PBEsol gives InGaS3 in P61 a cell volume per atom of 23.3 Å3/atom.